DFT results

GGA-PBEsol gives ZrO2:Ge (Pca2₁, Ge on 3.12% of cation sites) (fully relaxed, one Zr31GeO64 SQS, uniform switching through the tetragonal P4_2/nmc structure) (remark: not checked against measurements) a polarisation switching barrier of 23.8 meV per formula unit, a ΔE between final and initial polarization states, E_final − E_initial, with dopants kept on their original sites of 0.2 meV per formula unit and a Psp (half the switching charge along c) of 50.0 μC cm⁻².
r2SCAN+rVV10 predicts that Y-doped wurtzite Al0.75Sc0.25N with Y on 12.5% of cation sites (0 GPa, one Al30Sc12Y6N48 quasirandom supercell, spatially uniform +P to −P switching through P6_3/mmc) (remark: not checked against measurements) has a polarisation switching barrier of 116.5 meV per formula unit and a ΔE between final and initial polarization states, E_final − E_initial, with dopants kept on their original sites of 9.5 meV per formula unit.
LDA gives polar Pca2₁ ZrO2 containing Sc on 6.25% of cation sites together with compensating O-site vacancies on 1.56% of O sites (uniform switching with polar-spacer interchange, (001) film, ε_biax = -3%, one quasirandom Zr30Sc2O63 cell) (remark: not checked against measurements) a polarisation switching barrier of 33.3 meV per formula unit, a ΔE between final and initial polarization states, E_final − E_initial, with dopants kept on their original sites of 20.4 meV per formula unit and a Psp (half the switching charge along c) of 58.5 μC cm⁻².
r²SCAN predicts that polar orthorhombic (Pca2_1) HfO2, Y on 6.25% of cation sites, Sc on 6.25% of cation sites, compensating O vacancies on 3.12% of O sites (no applied stress, one quasirandom Hf28Y2Sc2O62 supercell, single-domain homogeneous reversal, Pbcm-mediated, O crossing from one side of the cation planes to the other) (remark: not checked against measurements) has a polarisation switching barrier of 176.5 meV per formula unit, a ΔE between final and initial polarization states, E_final − E_initial, with dopants kept on their original sites of -0.9 meV per formula unit and a Psp (half the switching charge along c) of 70.3 μC cm⁻².
r²SCAN gives Gd,Ta-codoped polar orthorhombic ZrO2 (Pca2₁) with 12.5% Gd and 12.5% Ta on the cation sites (mechanically free, single SQS configuration Zr24Gd4Ta4O64, uniform polarization flip, spacer layers turn polar and polar layers turn into spacers) (remark: not checked against measurements) a polarisation switching barrier of 21.3 meV per formula unit, a ΔE between final and initial polarization states, E_final − E_initial, with dopants kept on their original sites of -9.1 meV per formula unit and a Psp (half the switching charge along c) of 48.8 μC cm⁻².
r2SCAN+rVV10 predicts that (Zn, Si)-codoped w-AlN with Zn on 8.33% and Si on 8.33% of cation sites (film orientation (0001), +1% biaxial strain, single quasi-random Al40Zn4Si4N48 supercell, lowest unconstrained path located for switching 48 formula units) (remark: not checked against measurements) has a polarisation switching barrier of 86.1 meV per formula unit.
GGA-PBEsol predicts that wurtzite GaN with Lu on 8.33% of the cation sites (stress-free, one quasi-random Ga44Lu4N48 cell, lowest unconstrained path found for polarization reversal in 48 formula units) (remark: not checked against measurements) has a polarisation switching barrier of 98.5 meV per formula unit.
LDA gives polar orthorhombic (Pca21) ZrO2 with Nd on 6.25% of the cation sites and compensating vacancies on 1.56% of the O sites (stress-free, one quasi-random Zr30Nd2O63 cell, uniform polarization reversal with the polar and spacer layers swapping roles) (remark: not checked against measurements) a polarisation switching barrier of 29.1 meV per formula unit, a ΔE between final and initial polarization states, E_final − E_initial, with dopants kept on their original sites of 22.4 meV per formula unit and a Psp (half the switching charge along c) of 48.5 μC cm⁻².
r2SCAN+rVV10 gives polar orthorhombic (Pca21) ZrO2 with Sr on 3.12% of the cation sites and compensating vacancies on 1.56% of the O sites (stress-free, one quasi-random Zr31SrO63 cell, lowest unconstrained path found for polarization reversal in 32 formula units) (remark: not checked against measurements; the saddle is unconfirmed) a polarisation switching barrier of 28.5 meV per formula unit.
LDA predicts that wurtzite AlN with Zn on 25% of the cation sites and Ta on 12.5% of the cation sites (stress-free, one quasi-random Al30Zn12Ta6N48 cell, lowest unconstrained path found for polarization reversal in 48 formula units) (remark: not checked against measurements) has a polarisation switching barrier of 73.2 meV per formula unit.
HSE06 on r2SCAN+rVV10 geometries gives Hf0.5Zr0.5O2:Ce (Pca2₁, Ce on 25% of cation sites) (unstressed, one Hf12Zr12Ce8O64 SQS, +P to −P along the lowest unconstrained path located, 32 f.u. switched) (remark: not checked against measurements; the saddle is unconfirmed) a polarisation switching barrier of 11.6 meV per formula unit.
LDA predicts that wurtzite-type ZnO ((0001) film, biaxial strain ε = -1%, lowest-lying unconstrained +P to −P path found, 48 f.u.) (remark: not checked against measurements) has a polarisation switching barrier of 74.6 meV per formula unit.
GGA-PBEsol predicts that Lu-doped wurtzite Al0.75Sc0.25N with Lu on 4.17% of cation sites (unstressed, one Al34Sc12Lu2N48 SQS, +P to −P along the lowest unconstrained path located, 48 f.u. switched) (remark: not checked against measurements) has a polarisation switching barrier of 67.6 meV per formula unit.
GGA-PBEsol gives polar orthorhombic (Pca21) HfO2 with La on 6.25% of the cation sites, Gd on 6.25% of the cation sites and compensating vacancies on 3.12% of the O sites (stress-free, one quasi-random Hf28La2Gd2O62 cell, uniform polarization reversal through the tetragonal structure) (remark: not checked against measurements; includes an atom's hop to another site) a polarisation switching barrier of 25.1 meV per formula unit, a ΔE between final and initial polarization states, E_final − E_initial, with dopants kept on their original sites of 4.0 meV per formula unit and a Psp (half the switching charge along c) of 36.9 μC cm⁻².
LDA predicts that polar orthorhombic (Pca21) HfO2 with La on 12.5% of the cation sites and Mo on 6.25% of the cation sites (stress-free, one quasi-random Hf26La4Mo2O64 cell, uniform polarization reversal with oxygen crossing the cation planes, through Pbcm) (remark: not checked against measurements) has a polarisation switching barrier of 156.8 meV per formula unit, a ΔE between final and initial polarization states, E_final − E_initial, with dopants kept on their original sites of 2.6 meV per formula unit and a Psp (half the switching charge along c) of 73.9 μC cm⁻².
GGA-PBEsol predicts that polar Pca2₁ ZrO2 containing Ba on 3.12% of cation sites together with compensating O-site vacancies on 1.56% of O sites (film orientation (001), +1% biaxial strain, single quasi-random Zr31BaO63 supercell, lowest unconstrained path located for switching 32 formula units) (remark: not checked against measurements) has a polarisation switching barrier of 28.3 meV per formula unit.
HSE06 on r2SCAN+rVV10 geometries gives polar Pca2₁ ZrO2 containing Gd on 6.25% of cation sites together with compensating O-site vacancies on 1.56% of O sites ((111) film, +2% biaxial strain, Zr30Gd2O63 SQS cell, homogeneous polarization switching via Pbcm with O crossing the cation planes) (remark: not checked against measurements) a polarisation switching barrier of 183.6 meV per formula unit.
r2SCAN+rVV10 predicts that O-doped wurtzite AlN with O on 12.5% of anion sites and charge-compensating vacancies on 4.17% of cation sites (unstressed, Al46N42O6 simulation cell, collective (uniform) polarization switching through a layered hexagonal intermediate structure) (remark: not checked against measurements) has a polarisation switching barrier of 192.0 meV per formula unit and a ΔE between final and initial polarization states, E_final − E_initial, with dopants kept on their original sites of 0.0 meV per formula unit.
GGA-PBEsol predicts that polar orthorhombic (Pca2_1) ZrO2, Y on 6.25% of cation sites, Ti on 3.12% of cation sites, compensating O vacancies on 1.56% of O sites (mechanically free, single SQS configuration Zr29Y2TiO63, uniform polarization flip, spacer layers turn polar and polar layers turn into spacers) (remark: not checked against measurements) has a polarisation switching barrier of 21.4 meV per formula unit, a ΔE between final and initial polarization states, E_final − E_initial, with dopants kept on their original sites of 9.1 meV per formula unit and a Psp (half the switching charge along c) of 48.0 μC cm⁻².
GGA-PBEsol predicts that Y-doped wurtzite Al0.75Sc0.25N with Y on 16.7% of cation sites (film orientation (0001), biaxial strain -2%, one Al28Sc12Y8N48 SQS, switching path: uniform, via layered hexagonal) (remark: not checked against measurements) has a polarisation switching barrier of 303.8 meV per formula unit and a ΔE between final and initial polarization states, E_final − E_initial, with dopants kept on their original sites of -2.9 meV per formula unit.
r²SCAN predicts that HfO2:C (Pca2₁, C on 6.25% of cation sites) (unstressed, one Hf30C2O64 SQS, +P to −P along the lowest unconstrained path located, 32 f.u. switched) (remark: not checked against measurements) has a polarisation switching barrier of 37.6 meV per formula unit.
GGA-PBEsol gives polar Pca2₁ ZrO2 containing Ca on 3.12% of cation sites together with compensating O-site vacancies on 1.56% of O sites ((111) film, +1% biaxial strain, Zr31CaO63 SQS cell, homogeneous polarization switching via the tetragonal phase) (remark: not checked against measurements) a polarisation switching barrier of 25.4 meV per formula unit, a ΔE between final and initial polarization states, E_final − E_initial, with dopants kept on their original sites of 10.1 meV per formula unit and a Psp (half the switching charge along c) of 47.0 μC cm⁻².
HSE06 on r2SCAN+rVV10 geometries gives HfO2 (Pca2₁) ((111) film, biaxial strain ε = +1%, lowest-lying unconstrained +P to −P path found, 32 f.u.) (remark: not checked against measurements) a polarisation switching barrier of 70.0 meV per formula unit.
r2SCAN+rVV10 predicts that wurtzite GaN with 6.25% Mg on the cation sublattice compensated by V_N on 2.08% of N sites (unstressed, one Ga45Mg3N47 SQS, +P to −P along the lowest unconstrained path located, 48 f.u. switched) (remark: not checked against measurements) has a polarisation switching barrier of 100.2 meV per formula unit.